Crystal & Symmetry & Case & Functional & Remark & Result & experiment \\
\hline
cubic CuGaGe(110) slab & F-43m, #216 & 6.1 Å slab & HISS+SOC & - & computed VBM–CBM gap 0.00 eV & - \\
cubic Sr2NF & Fd-3m, #227 & - & vdW-DF2 & doubtful & hole eff. mass (directional harmonic avg.) 6.183 m_0 & - \\
Ta4MoC4 & I4/m & (100) surface, 6.9 Å film & hybrid DFT (HSE06) & - & electronic density of states near the Fermi level (within about 0.2 eV) 0.376 states/eV per atom & - \\
AlN & F-43m & - & DFT (r2SCAN) & - & computed maximum gap around the Fermi energy 3.941 eV; computed energy gap between occupied and unoccupied states 3.941 eV & band gap = 5.34 eV (zincblende) \\
rhombohedral LaFeO3(11-20) slab & R-3c, #167 & 10.9 Å slab & PET-OMat-S (machine-learned potential) & - & surface energy σ 0.85 J m⁻² & - \\
tetragonal TiTa2Ru5Al2 & P4/mmm, #123 & iron on the ruthenium site (Fe_Ru) (next to 8 Al), with 4% iron & hybrid DFT (HSE06) & - & electronic density of states near the Fermi level (within about 0.4 eV) 0.185 states/eV per atom & - \\
orthorhombic V5Cr(100) slab & Cmmm, #65 & 6.2 Å slab & r2SCAN+rVV10 & - & work function φ 4.90 eV & - \\
monoclinic MgAg3ZnGa & P21/m, #11 & neutral antisite silver on the zinc sublattice (Ag_Zn), supercell size: 36 atoms, reference: pure elements & DFT (PBEsol) & - & defect formation energy 0.00 eV & - \\